Computed values

Calculations on S on O's site in monoclinic HfO2 (P21/c) (on the O site with 3 Hf neighbours at a mean 2.08 Å, net spin 0 μB at charge +6 and 1 μB at charge +5, in a metastable form at charge +5) with DD-r2SCAN (remark: it has rearranged away from the named sites; the same atoms are lower as another defect; one charge is never the lowest (negative U); an unsure charge correction; the carrier changes its orbital on the way; from an extrapolated curve; such barriers missed their lab check, and real ones can be far lower) yield a classical thermal barrier for electron capture from the 1D configuration-coordinate model, starting charge state +6 of 0.58 eV.

Calculations on Rh(Ga) in wurtzite GaN (P6_3mc) (total magnetization (μB): 0 for q = +2, 1 for q = +1) with HISS (remark: from an extrapolated curve; such barriers missed their lab check, and real ones can be far lower) yield a classical thermal barrier for electron capture from the 1D configuration-coordinate model, starting charge state +2 of 1.98 eV.

Calculations on Ni(Si) in beta-SiC (total magnetization (μB): 2 for q = 0, 3 for q = -1) with HISS (remark: such barriers missed their lab check, and real ones can be far lower) yield a classical thermal barrier for electron capture from the 1D configuration-coordinate model, starting charge state 0 of 1.65 eV, a Marcus barrier for electron capture in charge state 0 of 1.67 eV and an activation barrier for capture of a hole at charge -1, Marcus model of 0.55 eV.

Calculations on a C(Si)-H(i) pair in c-Si (total magnetization (μB): 1 for q = 0, 0 for q = -1) with DD-r2SCAN (remark: such barriers missed their lab check, and real ones can be far lower) yield a classical thermal barrier for electron capture from the 1D configuration-coordinate model, starting charge state 0 of 0.00 eV and a Marcus barrier for electron capture in charge state 0 of 0.00 eV.

With r2SCAN, we obtain for Rh(i) in β-Si3N4 (total magnetization (μB): 2 for q = +1, 1 for q = 0) (remark: from an extrapolated curve; such barriers missed their lab check, and real ones can be far lower) a classical thermal barrier for electron capture from the 1D configuration-coordinate model, starting charge state +1 of 1.55 eV and an Eb,p (classical, CC diagram, q = 0 before capture) of 0.46 eV.

With HISS, we obtain for C(O) in monoclinic Ga2O3 (O site surrounded by 3 Ga atoms averaging 1.87 Å away, m_tot(q = +5) = 1 μB, m_tot(q = +4) = 0 μB) (remark: it has rearranged away from the named sites; the same atoms are lower as another defect; an unsure charge correction; one vibration describes it poorly; the host also self-traps holes; such barriers missed their lab check, and real ones can be far lower) an Eb,p (classical, CC diagram, q = +4 before capture) of 0.03 eV and an activation barrier for capture of a hole at charge +4, Marcus model of 0.08 eV.

Calculations on vanadium (V, which isn't a vacancy) on Si's site in alpha-quartz SiO2 (P3221) (net spin 0 μB at charge +1 and 1 μB at charge 0) with DD-r2SCAN (remark: such barriers missed their lab check, and real ones can be far lower) yield an Eb,p (classical, CC diagram, q = 0 before capture) of 1.22 eV and an activation barrier for capture of a hole at charge 0, Marcus model of 1.07 eV.